AlB5N3P3 (Amm2) by PBE+D3(BJ) => V/N 11.8 A^3/atom
ordered Cd0.5Hg0.5Se (P3m1) by PBE+D3 => V/N 29.3 A^3/atom